[B3LYP] rhombohedral CdMgSe2 (R3m, #160), -3.6% uniaxial strain along [0001]: computed energy band gap = 2.6 eV
[vdW-DF-cx] monoclinic Pb2SrO2I2 (C2/m, #12): computed energy band gap = 2.3 eV
[PBEsol+DMFT] tetragonal TlNb2 (I4/mmm, #139): computed energy band gap = 0.0 eV
[optB86b-vdW] tetragonal RuNi5Nb4Ti2 (I4mm, #107): computed energy band gap = 0.0 eV
[CAM-B3LYP] monoclinic Al2Ga3Sb5 (C2, #5): computed energy band gap = 3.5 eV [experimental value: Al0.4Ga0.6Sb (alloy, F-43m): band gap 1.16 eV (300 K, cast ingot, p-type 8.6e17 to 2.8e18 cm-3, optical)]
[GW (G₀W₀@r²SCAN)] tetragonal SnBe2SiAs4 (I-4, #82), +1.6% biaxial strain in the (110) plane, other dimensions held: computed energy band gap = 1.3 eV
[DD-r²SCANH] trigonal Li4Se3S (P3m1, #156): computed energy band gap = 1.7 eV
[r²SCAN] hexagonal Ni5Ta (P-62m, #189), on the lattice of VNi5: computed energy band gap = 0.0 eV
[r²SCAN+SOC] tetragonal Sc2LaSi3 (P4/mmm, #123): computed energy band gap = 0.0 eV
[TASK] monoclinic Bi3SbS3Te3 (Pm, #6), -0.8% uniaxial strain along [010]: computed energy band gap = 1.1 eV
[r²SCAN] cubic ZrK3NaSe4 (P-43m, #215), on the lattice of NaAg3ZrSe4: computed energy band gap = 1.9 eV
[HSE06] MgCdZn2S4 (R3m), -3.6% uniaxial strain along [11-20], other dimensions held: computed energy band gap = 2.8 eV
[AM05] orthorhombic Tl4As3Bi (Amm2, #38): computed energy band gap = 0.0 eV
[LDA] tetragonal NbKO3, -4.5% uniaxial strain along [001]: computed energy band gap = 1.5 eV
[PBEsol+DMFT] TiTaNb2N4 (P4mm): computed energy band gap = 0.0 eV
[LDA] rhombohedral NaAsF6 (R-3, #148): computed energy band gap = 5.2 eV